Simulation summary

Compound & Symmetry & System & Theory & Remark & Change in unrelaxed cleavage energy per Nb atom with respect to the pristine crystal [eV] & Maximum traction under rigid separation (estimated at the r2SCAN peak-traction opening) [GPa] & Relative shift of the maximum traction from the pure-crystal value, estimated at the opening of maximum traction in r2SCAN [%] \\
\hline
iridium (Ir) & Fm-3m, no. 225 & (111) cleavage through a layer of substitutional Nb on Ir sites, Nb coverage 3.91 atoms nm⁻² or 1 per 4 primitive 1×1 cells, no net cell charge, cleavage through a 2.22 Å interlayer gap & r2SCAN+rVV10 on r2SCAN geometries & not checked against measurements & 0.34 & 45.3 & 0.4 \\